Simulation summary

amorphous InGaZnO4 of low density (5.53 g/cm³), O atom (bonded to 2 Ga and 1 Zn; 3.40 Å from the defect) at an O vacancy holding one H (charge +1; as H on metal; the missing O was bonded to 3 In and 1 Zn; nearest metals In at 1.8 Å, In at 2.5 Å, In at 2.8 Å, In at 2.9 Å and Zn at 3.0 Å) by r2SCAN (remark: not checked against measurements; a learned potential made the glass; without the cell's charged background, about 0.2 eV higher per unit of positive charge; with the core hole its sign may differ) -> initial-state O 1s core-level shift (CLS) from the mean O binding energy in the defect-free film -0.07 eV, initial-state O 1s core-level binding energy shift relative to the same atom in the defect-free structure 0.20 eV